Simulation summary

Tl2SnBr6 (I4/m) by r2SCAN+rVV10 -> electron occupation of the 4p subshell per bromine atom 5.3, DOS-weighted average of E − E_VBM over occupied Br 4p states -1.50 eV